[PW91] Nb2WCN2 (P3m1, no. 156), O on the N site (ON) (next to 6 Nb), 1-in-8 replacement (remark: doubtful: it includes the strain energy of another functional's geometry): substitution energy = -1.10 eV
[WC] NbVN2(11-20) surface (P3m1, no. 156), 4.7 Å thick film: density of states within about 0.2 eV of the Fermi level = 0.490 states/eV per atom
[LAK] zinc blende AlSb(110) surface, 13.2 Å thick film: computed smallest direct gap = 1.727 eV; vs measured: bulk AlSb (F-43m): smallest direct gap 2.27 eV (300 K)
[PBE] Hf2Zr4C3N3(100) surface (C2/m, no. 12), 14.7 Å thick film: mean distance to the nearest neighbour = 2.229 Å, distance between the film's outermost nuclei = 13.06 Å, shortest distance between two atoms = 2.132 Å
[PBE] LiCuHgI4 (P222, no. 16) (remark: doubtful): mean electron effective mass = 0.27 m_e
[r2SCAN] Ag2AlGaTe4 (I-4, no. 82): volume = 30.6 Å³/atom
[r2SCAN] Hf2TiCN2 (I4/mmm, no. 139), neutral antisite C on the N sublattice (CN), relative to the pure elements, supercell of 30 atoms: formation energy = 1.59 eV
[HSEsol] Mg2Sc2InGaC4 (I-42m, no. 121) (remark: doubtful: it includes the strain energy of another functional's geometry): energy of mixing from MgScInC2 and MgScGaC2 in the P-4m2 structure = 5.315 meV/atom
[PBEsol] D023 ZrAl3(100) surface (I4/mmm, no. 139), 8.0 Å thick film: density of states within about 0.2 eV of the Fermi level = 0.507 states/eV per atom
[PBE+D3(BJ)] Sn2GeSSe5 (Cm, no. 8), sheet, 1-layer: cleavage energy = 0.37 J/m2
[PBE] Al2TaNbO8 (Cm, no. 8), neutral O vacancy (VO) (site 8 of 8), relative to the pure elements, supercell of 36 atoms (remark: doubtful: it includes the strain energy of another functional's geometry): formation energy = 6.16 eV
[SevenNet-l3i5+D3(BJ) (machine-learned potential)] Sc2InAl3N6 (Cm), neutral In-on-Al antisite (site 2 of 3), 36-atom cell, from the pure elements: formation energy = 3.54 eV
[PBE] ZrTiSi2 (Pmn21), (100) surface, 3.7 Å film: surface energy = 1.88 J/m2
[PBE] NbC(110) surface (F-43m, no. 216), 8.6 Å thick film: work function = 3.94 eV; vs measured: NbC (Fm-3m): work function 3.8 eV
[PBE] Al2BAs3 (P3m1, no. 156), Ge on the B site (GeB) (site 2 of 2), 1-in-6 replacement (remark: doubtful): net spin moment of the cell = 0.346 μB, largest spin moment on one atom = 0.040 μB
[PBE] InGaAlN3(001) surface (P21, no. 4), 14.6 Å thick film: computed band gap = 1.75 eV
[PBE+D3] LaCI (C2/m), sheet, 2 layers: work function = 4.74 eV
[PBEsol] otavite (CdCO3) (R-3c, no. 167): mean electronic relative permittivity = 3.387
[SevenNet-0 (machine-learned potential)] Sc2In2AlGa3O12 (R3, no. 146): elastic constant C44 = 59.10 GPa, highest zone-centre vibration of the computed cell = 633.3 cm⁻¹, energy of mixing from ScInAl2O6 and ScInGa2O6 in the R3 structure = 4.250 meV/atom, Poisson's ratio (Hill average) = 0.321, longitudinal speed of sound in a polycrystal = 6.701 km/s, transverse speed of sound in a polycrystal = 3.444 km/s
[PBE] TiVO4(100) surface (Cmmm, no. 65), 9.8 Å thick film: mean distance to the nearest neighbour = 1.868 Å, distance between the film's outermost nuclei = 8.976 Å, shortest distance between two atoms = 1.781 Å
[MACE-MPA-0 (machine-learned potential)] ScInAl2N4 (Imma, no. 74): volume = 10.4 Å³/atom
[HSE06@PBE] ferroelectric orthorhombic ZrO2(100) surface, 5.2 Å thick film: computed band gap = 5.67 eV; vs measured: bulk ZrO2 (phase not stated): band gap 5.8 eV (indirect)
[PBE] rock salt HfC (Fm-3m, no. 225), W on the Hf site (WHf), 1-in-16 replacement: density of states within about 0.4 eV of the Fermi level = 0.187 states/eV per atom
[r2SCAN] TaNbP2 (Cm, no. 8), neutral Ta vacancy (VTa) (site 1 of 3), relative to the pure elements, supercell of 36 atoms: formation energy = 4.59 eV
[rVV10] In2CS (P3m1) (remark: doubtful: it includes the strain energy of another functional's geometry): formation energy = 0.22 eV/atom
[rev-vdW-DF2] HfZrSe2Te2 (Cm): volume = 28.2 Å³/atom
[r2SCAN] InN, (10-10) film, thickness ≈ 12 Å, Ga substituted for the outermost In: computed band gap = 0.53 eV
[PBE] SiCO4 (Cc, no. 9) (remark: doubtful): mean electron effective mass = 1.35 m_e
[LDA] Ir2Co3(001) surface (Immm, no. 71), 12.9 Å thick film (remark: doubtful: it includes the strain energy of another functional's geometry): surface energy = 3.85 J/m2
[PBE0] Cs3Sr2PbCl9 (P-3m1, no. 164): computed band gap = 6.22 eV
[PET-OMat-S (machine-learned potential)] Li2AgSb (Cmcm, no. 63), Te on the Sb site (TeSb), 1-in-8 replacement: substitution energy = -0.52 eV
[PET-MAD-S 1.6 (machine-learned potential)] In2GaPAs2 (P3m1, no. 156), neutral native As interstitial (As_i), relative to the pure elements, supercell of 24 atoms: formation energy = 2.48 eV